crystal	system	theory	remark	net growth per cycle (GPC) of Mo at 100 °C [atoms/nm²]	net growth per cycle (GPC) of Mo at 200 °C [atoms/nm²]	net growth per cycle (GPC) of Mo at 300 °C [atoms/nm²]	net growth per cycle (GPC) of Mo at 400 °C [atoms/nm²]
molybdenum thermal ALD on the Mo(110) surface by alternating Mo(CH2CHCHCH2)3 and N2O pulses	doses: 10 Pa for 2 s then 100 Pa for 10 s, with 5 s purges	a mean-field microkinetic model on r2SCAN+rVV10//rev-vdW-DF2 (worse than guessing on published processes)	this model missed its lab check; depends on steps whose barriers are unknown; the precursor already loosens a ligand as it lands; the model has no sink for the precursor's carbon, so any that stays limits growth; saturation is unsure, as dense layers rebuild the surface; no growth of Mo, with solid MoO2 favoured; that may be false, as this functional puts deposition too far uphill	0.00	0.00	0.00	0.00